Computed values

Li3ScTiV3Co5Ge5 in P1 by r2SCAN+rVV10 → mass density 6.75 g/cm^3, cohesive energy (E_coh) 4.53 eV per atom
TaOBr3 in P4_2/mnm by hybrid DFT (HSE06) → theoretical energy gap 3.32 eV
magnesium rhodium germanide (MgRhGe) in P4/nmm by DFT (r2SCAN) → B_0 107 GPa
Ba3Zr2O7 in I4/mmm by DFT (r2SCAN) → net magnetization 0.00 μB/atom